r2SCAN+U gives the barium bismuth cobalt oxide Ba2BiCoO6 [#139] an E_f of -2.00 eV/atom.
r2SCAN+rVV10 predicts that HgZn2GaAsSe3 [Pmm2] has an E_f of -0.55 eV/atom.
r2SCAN meta-GGA gives Ti3WRu3 [R-3] an E_f of -0.63 eV/atom.
HSE06+D3 predicts that In(NO3)(OH)F [C2/m] has an E_f of -1.09 eV/atom.
r2SCAN meta-GGA gives BEL [#15] an E_f of -3.37 eV/atom.
DFT (PBEsol) predicts that Nb6Hg2Zn intermetallic [#139] has an E_f of 0.03 eV/atom.
r2SCAN meta-GGA predicts that Cs2Ga2O(BO3)2 [#20] has an E_f of -2.29 eV/atom.
r2SCAN+rVV10 gives Bi2Sc3SbO12 [#2] an E_f of -2.33 eV/atom.
r2SCAN+rVV10 gives ScNb3Si4Se4 [#99] an E_f of -0.87 eV/atom.
r2SCAN+rVV10 predicts that lithium hydrogen carbonate [#14] has an E_f of -1.65 eV/atom.
r2SCAN+rVV10 predicts that LiGeO2F [Pm] has an E_f of -2.37 eV/atom.
r2SCANh gives CuGaSeS [#24] an E_f of -0.69 eV/atom.